According to DFT (PBEsol), ordered W0.75Mo0.25O3 (Pmm2) (+1.5% biaxial strain in (100), no Poisson relaxation) (remark: doubtful) has a CBM effective mass of 0.23 mₑ.
According to PBEsol+U, ordered Cd0.5Zn0.5WO4 (P2) (+0.8% biaxial strain parallel to (100)) (remark: doubtful) has a CBM effective mass of 1.90 mₑ.
At the DFT (LDA) level, HfPtS4 (P2/m) (-3% uniaxial strain along [001]) shows a CBM effective mass of 0.43 mₑ.
According to DFT (r2SCAN), Nb5TaN6 (Cm) has a CBM effective mass of 0.50 mₑ.